Calculated properties

orthorhombic Zr3NiC (Cmcm) was studied in r2SCAN, where its interband contribution to ε_2 at 3 eV equals 11 and its interband contribution to ε_2 at 5 eV equals 9.6.

Within r2SCAN, orthorhombic Sc2AuAl3 (Pmm2) is found to have an interband contribution to ε_2 at 0.5 eV of 47, an interband contribution to ε_2 at 0.75 eV of 39, an interband contribution to ε_2 at 1 eV of 31, an interband contribution to ε_2 at 1.25 eV of 25, an interband contribution to ε_2 at 1.5 eV of 25 and an interband contribution to ε_2 at 2 eV of 16.

Within r2SCAN, orthorhombic LaTh3N4 (Cmmm) is found to have an interband contribution to ε_2 at 3 eV of 1.9 and an interband contribution to ε_2 at 5 eV of 5.2.

Within r2SCAN, rhombohedral BaRh6Ga12 (R-3m) is found to have an interband contribution to ε_2 at 3 eV of 13 and an interband contribution to ε_2 at 5 eV of 9.4.

tetragonal Ca2PdAu3Zn4 (P-4m2) was studied in r2SCAN, where its interband contribution to ε_2 at 3 eV equals 5.9 and its interband contribution to ε_2 at 5 eV equals 5.1.

Within r2SCAN, AgSe (C2/c) is found to have an interband contribution to ε_2 at 3 eV of 2.4 and an interband contribution to ε_2 at 5 eV of 6.2.

Within r2SCAN, orthorhombic Ca3Cu2Ge3 (Cmcm) is found to have an interband contribution to ε_2 at 3 eV of 11 and an interband contribution to ε_2 at 5 eV of 6.4.

Within r2SCAN, tetragonal Sc5Au4Sn (P4/mmm) is found to have an interband contribution to ε_2 at 0.5 eV of 85, an interband contribution to ε_2 at 0.75 eV of 35, an interband contribution to ε_2 at 1 eV of 22, an interband contribution to ε_2 at 1.25 eV of 18, an interband contribution to ε_2 at 1.5 eV of 15 and an interband contribution to ε_2 at 2 eV of 11.